optB88-vdW//rev-vdW-DF2 predicts that Rh(CH2CHCCH2)(a) → Rh(a) + CH2CHCCH2(a) on the (111) face of rhodium (remark: the same calculation in rev-vdW-DF2 missed its lab check; the saddle has no imaginary mode on a rigid slab) has an activation barrier from the adsorbed reactant of 0.33 eV.
binary-encounter-Bethe (BEB) theory on Hartree-Fock orbitals with an ωB97M-V threshold gives gaseous Sn(NMe2)2 (name: bis(dimethylamido)tin) (remark: not checked against measurements) a total electron-impact ionization cross section at 8 eV of 0.114 Å², a total electron-impact ionization cross section at 10 eV of 0.834 Å², a total electron-impact ionization cross section at 12 eV of 1.94 Å², a total electron-impact ionization cross section at 15 eV of 3.84 Å², a total electron-impact ionization cross section at 20 eV of 8.05 Å² and a total electron-impact ionization cross section at 30 eV of 14.2 Å².
RPBE//rev-vdW-DF2 predicts that dissociation of adsorbed SiClF into SiF* and Cl* on Si-terminated Mo3Si(110) has an activation barrier from the adsorbed reactant of 0.32 eV.
PBEsol on HSE06 geometries gives a vacancy–vacancy defect pair (V_{O}–V_{Hf}) in o-HfO2 (Pca2_1) (charge -3, spin 1/2, on the O site with 3 Hf at a mean 2.10 Å, about C1 symmetry, nucleus: O with 4 Hf at 2.07 to 2.25 Å, 5.41 Å from the atom with the most spin) (remark: the electron may be partly the host's own) an isotropic ¹⁷O hyperfine coupling a of -15.4 MHz, an axial ¹⁷O hyperfine coupling b (A∥ = a + 2b) of -1.90 MHz, a quadrupole coupling eQVzz/h of ¹⁷O of -1.20 MHz and a net spin on the atom (in its Voronoi cell) of 0.015 electrons.
PBE0-D3(BJ)/SMD//B3LYP-D4 with no outer waters predicts that the aqueous half-reaction [MoOCl2(OH)2(H2O)]⁻ + H⁺ + e⁻ ⇌ [MoCl2(OH)3(H2O)]⁻ (remark: the same calculation in ωB97M-V/SMD missed its lab check; the method's mean absolute error on like measurements is 0.38 V) has a standard reduction potential vs SHE of -0.14 V.
LAK on r²SCAN geometries gives an O atom (bonded to 1 In, 1 Ga and 1 Zn at 1.86 to 2.11 Å) in amorphous InGaZnO4 of low density (5.24 g/cm³) (defect-free, quenched sample 1) (remark: such values missed their lab check; a learned potential made the glass) a quadrupole coupling C_Q of ¹⁷O of 4.37 MHz.
optB88-vdW//rev-vdW-DF2 predicts that cleavage of hydrogen from surface-bound N(CH3)2, with CH3NCH2 and H both staying adsorbed, on θ-CuAl2(001) terminated by aluminum (remark: the same calculation in rev-vdW-DF2 missed its lab check; the barrier may be too low, as DFT didn't follow the whole path) has an activation barrier from the adsorbed reactant of 0.91 eV.
ωB97M-V/C-PCM//B3LYP-D4 gives the breaking of the Ge-O bond in a cluster model of GeO2, Ge(OH)3-OGe(OH)3, on reaction with H2SO4 in the aqueous phase (3 further explicit waters, etchant at 1 mol/L, its parts already together, associative path) (remark: this method missed its lab check) a Gibbs energy of the reactant complex relative to the separated reactants (25 °C) of 11.8 kJ/mol, a Gibbs energy of the first transition state relative to the separated reactants (Ge-O forms and H transfer, 25 °C) of 23.6 kJ/mol, a Gibbs energy of the first intermediate relative to the separated reactants (adduct, 25 °C) of 5.6 kJ/mol, a Gibbs energy of the second intermediate relative to the separated reactants (adduct, 25 °C) of 17.3 kJ/mol, a Gibbs energy of the third intermediate relative to the separated reactants (adduct, 25 °C) of 34.3 kJ/mol and a Gibbs energy of the product complex relative to the separated reactants (25 °C) of 22.4 kJ/mol.
PBE0-D3(BJ)//ωB97X-D3(BJ) gives the gas-phase dissociative ionization e⁻ + SeMeCl → SeCl⁺ + CH3 + 2 e⁻ (remark: not checked against measurements) a thermochemical threshold energy at 0 K of 11.86 eV.
CCSD(T)//ωB97X-D3(BJ) gives ion-pair production in the gas phase (e + FeF2 → FeF⁺ + F⁻ + e) (remark: not checked against measurements) a thermochemical threshold energy at 0 K of 10.70 eV.
r²SCAN + transition-state theory with r²SCAN vibrations gives HfSi (Pnma) (0.2 at.% excess Hf) (remark: this method missed its lab check on diffusion in compounds; a lower path may exist) a Arrhenius activation energy at 300 °C of the net-transport (not tracer) diffusivity of Si (along b) of 1.17 eV, a log10 of the net-transport (not tracer) diffusivity of Si in cm²/s at 100 °C (along b) of -19.4, a log10 of the net-transport (not tracer) diffusivity of Si in cm²/s at 300 °C (along b) of -13.8, a log10 of the net-transport (not tracer) diffusivity of Si in cm²/s at 400 °C (along b) of -12.3, a prefactor of the net-transport (not tracer) diffusivity of Si (along b) of 0.0003 cm²/s and an activation volume of the net-transport (not tracer) diffusivity of Si (along b) of 0.42 atomic volumes.
HSE06 predicts that Si on Al's site in alpha-Al2O3 (R-3c) (charge +1) has a distance from Si to O (the 3 nearest O) of 1.76 Å, a stretching force constant between Si and O (the 3 nearest O) of 7.3 eV/Å², a distance from Si to O (the 4th to 6th nearest O) of 1.87 Å and a stretching force constant between Si and O (the 4th to 6th nearest O) of 1.3 eV/Å².
transition-state theory on rev-vdW-DF2//r²SCAN+rVV10 predicts that the etch step (*Si)(*SiH)2SiH + HF(g) + NH3(g) → (*Si)(*SiH)2SiF + H2(g) + NH3(g) (HF replacing H, with NH3 as the proton's relay) on H-Si(110) surface with each top Si atom singly terminated (1.25 nm² cell) (remark: r2SCAN+rVV10 missed its lab check on barriers) has a log10 of the rate constant of crossing the barrier in s⁻¹ (from the adsorbed state, 25 °C) of -2.7, a log10 of the rate constant of crossing the barrier in s⁻¹ (from the adsorbed state, 250 °C) of 3.1 and a log10 of the rate constant of crossing the barrier in s⁻¹ (from the adsorbed state, 600 °C) of 6.1.
rev-vdW-DF2 gives an ordered monolayer of the thiol C8H18S (R-SH → RS* + ½ H2, R = octyl) on clean Mo(110) single-crystal surface (4.09 molecules per nm², 2 per cell) (remark: this kind of calculation missed its lab check; such tilts were far too large) a mean tilt of the tails from the surface normal of 45 degrees.
rev-vdW-DF2 on r²SCAN+rVV10 geometries gives a single Re atom on free-standing graphene with a divacancy whose rim is decorated with one H on each of its 4 atoms (remark: the same calculation in r2SCAN+rVV10 missed its lab check; a lower state that displaces an atom of the sheet isn't counted) an energy relative to an adatom on the pristine sheet (at its deepest site) of -3.01 eV.
HSE06 gives Mg incorporated on the Zn sublattice (Mg_{Zn}) in zincite (ZnO) (in its lowest form at each charge) (remark: not checked against measurements) a lowest principal value of the elastic dipole (positive if it expands the crystal) (charge 0) of -0.5 eV, a middle principal value of the elastic dipole (positive if it expands the crystal) (charge 0) of -0.1 eV and a highest principal value of the elastic dipole (positive if it expands the crystal) (charge 0) of -0.1 eV.
r2SCAN predicts that calcium-on-aluminum-site plus aluminum monovacancy pair in Al4Ca (I4/mmm) (remark: this method missed its lab check on diffusion in compounds) has a migration barrier (in the basal plane) of 1.48 eV, an activation energy of diffusion, formation plus migration (in the basal plane, stoichiometric crystal at 300 °C) of 3.60 eV, a migration barrier counted from the lowest metastable state on its path (in the basal plane) of 1.32 eV, a migration barrier (along c) of 2.37 eV and an activation energy of diffusion, formation plus migration (along c, stoichiometric crystal at 300 °C) of 4.49 eV.
LDA predicts that w-Al0.67Sc0.33N with 2.08% of the anion sites occupied by C and 2.08% by O (stress-free, one quasi-random Al32Sc16CN46O cell) (remark: the same calculation in r2SCAN+rVV10 missed its lab check) has an electromechanical coupling kt² of 25.6 %.
transition-state theory on ωB97M-V//r²SCAN+rVV10 predicts that the reaction [C4H10O2Si]H* + HfCp(NMe2)3 → [C4H10O2Si]Hf(C5H5)(NMe2)2* + HNMe2 (HfCp(NMe2)3 = (cyclopentadienyl)tris(dimethylamido)hafnium) at a full inhibitor layer of butyltrihydroxysilane (bound by Si(nBu)(OH)3 + H* → SiC4H11O2* + H2O; 2.8 per nm²), less one molecule per cell, on amorphous SiO2 with 4.1 OH per nm² (1.45 nm² cell, gas at 10 Pa) (remark: not checked against measurements; one patch of a glass that a learned potential made; the slab has a lower form; with estimated vibrations) has a log10 of the reverse rate constant in s⁻¹ (250 °C) of 4.7 and a log10 of the reaction probability per collision (250 °C) of 0.0.
transition-state theory on HSE06-D3(BJ)//r²SCAN+rVV10 gives the reaction SiH2(g) + CH3* → CH2(SiH3)* (insertion in a surface bond) at a surface Si atom on otherwise H-covered 4H-SiC(0001) (a neighbouring Si bears H, 0.98 nm² cell) (remark: not checked against measurements; a structure isn't fully relaxed) a log10 of the rate of crossing the barrier in s⁻¹ (from the gas at 1 Torr, per free site, 1100 °C) of 0.9, a log10 of the rate of crossing the barrier in s⁻¹ (from the gas at 1 Torr, per free site, 1350 °C) of 1.2 and a log10 of the rate of crossing the barrier in s⁻¹ (from the gas at 1 Torr, per free site, 1600 °C) of 1.5.
PBEsol predicts that CaHfO3 crystallized in a perovskite lattice ((110) film at -2% biaxial strain, space group Pnma, pseudocubic axes a ≤ b) (remark: not checked against measurements) has a lattice constant a of 3.984 Å, a lattice constant b of 3.984 Å, a lattice constant c of 3.895 Å, a volume per formula unit of 61.76 Å³, a mean bond angle at the anions that join octahedra of 145.1 degrees and a largest deviation of a cell angle from 90° of 2.5 degrees.
r²SCAN-D4//PBE0-D3(BJ) predicts that the gas-phase reaction La(NMe2)3 + NH3 → La(NH2)(NMe2)2 + HNMe2 (remark: not checked against measurements) has a reaction enthalpy at 298 K of 4.4 kJ/mol.
PBEsol + dilute-defect thermodynamics with r²SCAN vibrations predicts that Si vacancy in RhSi (P213) (remark: the same calculation in r2SCAN missed its lab check on diffusion in compounds) has a log10 of the equilibrium concentration per lattice site at 400 °C (stoichiometric crystal) of -9.2, a log10 of the equilibrium concentration per lattice site at 400 °C (0.2 at.% excess Rh) of -3.8 and a log10 of the equilibrium concentration per lattice site at 400 °C (0.2 at.% excess Si) of -16.0.
scalar-relativistic LDA gives an isolated He⁰–Ne⁰ atom pair (lowest electronic state found, classical scattering by the repulsive part of the potential, by centre-of-mass energy) (remark: the same calculation in r2SCAN missed its lab check on noble gases' repulsion below 80 eV) a momentum-transfer cross section (at 100 eV) of 0.785 Å², a momentum-transfer cross section (at 300 eV) of 0.310 Å², a momentum-transfer cross section (at 1000 eV) of 0.101 Å² and a momentum-transfer cross section (at 3000 eV) of 0.0278 Å².